## MoAlB MAB phase in Cmcm, No. 63
r2SCAN+D3(BJ) results
density of electronic states g(E) within roughly 0.4 eV on either side of the Fermi level: 0.200 states/eV per atom

## ordered W$_{0.5}$Mo$_{0.5}$O$_3$ in Pmn2$_1$, No. 31
DFT (PBE) results
calculated direct gap E$_g$,dir: 2.001 eV

## HfMoS$_3$Te in P3m1, No. 156, neutral missing tellurium atom, 24-atom host supercell, chemical potentials taken from the elemental phases
PET-OMat-S (machine-learned potential) results
remark: doubtful: it includes the strain energy of another functional's geometry
formation energy E$_f$: 2.4 eV

## B2 CoSi, iron incorporated on the cobalt sublattice, 1 in every 16 substituted
DFT (PBE) results
a-axis lattice constant: 2.785 Å
average bond length at the dopant site (8 nearest neighbors): 2.403 Å
change in average atomic volume: 0.055 %

## TaWN$_2$ (100) surface in Imm2, No. 44, film thickness 7.3 Å
DFT (PBE) results
γ$_{surf}$: 2.3 J/m2

## HfPtSi in Pnma, No. 62, neutral silicon-on-platinum antisite defect, 24-atom host supercell, chemical potentials taken from the elemental phases
LAK results
remark: doubtful: it includes the strain energy of another functional's geometry
formation energy E$_f$: 2.7 eV

## C (110) surface in Fd$\bar{3}$m, No. 227, 7.5-Å-thick slab passivated with hydrogen
DFT (PBEsol) results
ionization potential (IP): 3.2 eV

## 3C-SiC
PET-OMat-S+D3(BJ) (machine-learned potential) results
E$_f$: -0.3 eV atom⁻¹
expt.: formation enthalpy -65.3 kJ/mol (β, cubic, 298 K)

## HfS$_3$ in P2$_1$/m, No. 11
MACE-MPA-0+D3(BJ) (machine-learned potential) results
average volume per atom: 20 A^3/atom

## ordered LiSbSe$_{0.5}$S$_{1.5}$ in P1, No. 1
DFT (PBEsol) results
average volume per atom: 21 A^3/atom

## MnCu$_5$ (001) surface in P2/m, No. 10, film thickness 6.3 Å
DFT (PBEsol) results
net magnetic moment μ: 0.7 μB/atom

## ordered Si$_3$Sn$_{1.5}$Ge$_{0.5}$C in P3, No. 143, neutral silicon-on-carbon antisite defect (site 1 of 2), 36-atom host supercell, chemical potentials taken from the elemental phases
DFT (PBE) results
remark: doubtful: it includes the strain energy of another functional's geometry
formation energy E$_f$: 0.6 eV

## ordered Mg$_{0.5}$Zn$_{0.5}$O in P3m1, No. 156
DFT (PBE) results
a-axis lattice constant: 3.298 Å
unit-cell parameter c: 10.44 Å

## AlInPSb in Pmm2
DFT (PBEsol) results
calculated max. energy gap near E$_F$: 0.266 eV
calculated energy gap between occupied and unoccupied states: 0.266 eV

## ordered WTe$_{0.25}$Se$_{1.75}$, two-dimensional crystal
PET-OMAD-S+D3(BJ) (machine-learned potential) results
E$_f$: -0.3 eV atom⁻¹

## TiHfCN (110) surface in P4/mmm, No. 123, film thickness 4.4 Å
DFT (PBE) results
mean nearest-neighbour (NN) spacing: 2.135 Å
distance between the top and bottom atomic planes of the slab: 2.370 Å
shortest interatomic contact: 2.130 Å